compound & space group & case & theory & result \\
\hline
orthorhombic calcium nickel oxide (CaNiO3) & Pnma & - & r2SCAN+U & weighted surface energy of the Wulff shape 0.90 J/m^2; percentage area of the main crystallographic form in the equilibrium habit 55 %; particle flatness (Wulff model) 1.2; crystal elongation from the Wulff construction 2.55; Wulff shape sphericity Ψ 0.81; formation energy at a particle size of 5 nm -1.743 eV per atom \\
triclinic lithium indium oxide (Li17In21O40) & P1 & - & HSE06 & calculated smallest valence-to-conduction band separation at the same k-point 3.34 eV; calculated band gap in the presence of spin-orbit coupling 3.15 eV \\
trigonal hafnium titanium nitride (Hf2TiN3) & P-3m1 & - & r2SCAN & ΔHf -1.9 eV per atom \\
monoclinic Ni3(Se2O7)(SeO4)2 & C2/c & - & r2SCAN+U+rVV10 & compression modulus 62 GPa \\
langasite-type Sr3Ga2Ge4O14 & - & (10-11) facet & r2SCAN & surface energy σ 1.2 J/m^2 \\
orthorhombic iron boride (Fe23B6) & Cmmm & - & r2SCAN & rigidity modulus 106 GPa; modulus of elasticity 269 GPa \\
tetragonal Na2ZnSiTe4 & I-4 & - & r2SCAN+rVV10 & ΔHf -0.6 eV per atom \\
orthorhombic yttrium rhodium oxide (YRhO3) & Pnma & (112) facet & r2SCAN & surface energy σ 1.8 J/m^2 \\
otavite (CdCO3) & R-3c & - & HSE06 & calculated smallest valence-to-conduction band separation at the same k-point 5.63 eV; calculated band gap in the presence of spin-orbit coupling 4.74 eV \\
cubic iron silicide (Fe3Si) & Pm-3m & - & r2SCAN & average energy of a set of vacancies 1.64 eV \\
cubic potassium lithium yttrium hydride (K2LiYH6) & Fm-3m & - & r2SCAN & average volume per atom 16 Å3/atom \\
hexagonal yttrium tantalum oxide (YTa7O19) & P-6c2 & - & r2SCAN & compression modulus 201 GPa \\
orthorhombic titanium chromium silicide (Ti2CrSi6) & C222 & - & r2SCAN & mass per unit volume 4.41 g/cm3; formation energy with respect to competing phases 61 meV/atom; cohesive energy 4.93 eV per atom; DOS(EF) 0.23 per eV per atom \\
NaY5W12O32 & P2/m & neutral W vacancy, W-rich & r2SCAN & formation energy E_f 1.3 eV \\
trigonal titanium iridium selenide (Ti4IrSe8) & P-3m1 & - & r2SCAN & maximum local magnetic moment 0.27 μ_B; Js 0.02 T; absolute value of the spin polarization at EF 7 %; lowest energy among non-FM spin configurations, referenced to FM 5 meV per magnetic atom \\
MgB2C2 & P-3m1 & - & r2SCAN & ΔHf 0.0 eV per atom \\